Computed values

## zinc blende boron nitride, vacancy–C defect pair (V_N–C_N), charge -1, spin 1/2, about Cs symmetry, nucleus: B with 3 N at 1.53 to 1.60 Å, with the most spin
r2SCAN on HSE06 geometries results
remark: the sign means little, as η is near 1
¹¹B quadrupolar coupling constant CQ: 0.41 MHz